TASK run on Ba₂CoPO₆ in Fm3̄m, cubic, spins ferromagnetic finished: DOS within ~0.4 eV of EF = 0.351 states/eV per atom, spin polarization near the Fermi level = -99.53 %, maximum atom-resolved spin moment = 2.947 μ_B
LAK run on NbB in Pnma, orthorhombic finished: DOS within ~0.4 eV of EF = 0.211 states/eV per atom
rVV10 run on TiCo₆Pt₅ in Cmmm, orthorhombic finished: DOS within ~0.4 eV of EF = 1.189 states/eV per atom, spin polarization near the Fermi level = -52.75 %, maximum atom-resolved spin moment = 1.543 μ_B
LAK run on Zr₃CN₂ in P3̄m1, trigonal finished: DOS within ~0.4 eV of EF = 0.268 states/eV per atom
HSEsol run on ZnPdAg3 in Cm finished: DOS within ~0.4 eV of EF = 0.253 states/eV per atom
HISS run on Nb4Se3S5 in P3m1 finished: DOS within ~0.4 eV of EF = 0.430 states/eV per atom
DFT (PBEsol) run on Ta₁₁Cr in Cmmm, orthorhombic finished: DOS within ~0.4 eV of EF = 1.244 states/eV per atom
DFT (PBEsol) run on Nb₃MoCu₂Al₆ in P3m1, trigonal, +3% shear strain between [11-20] and [0001] finished: DOS within ~0.4 eV of EF = 0.353 states/eV per atom, E_strain = 4.577 meV per atom, shear stress component = 3.308 GPa